Calculated properties

Crystal, Symmetry, Functional, Total magnetic moment per atom [Bohr magnetons per atom]
Fe3Al3O8, "R-3m, no. 166", DFT (PBE), 0.00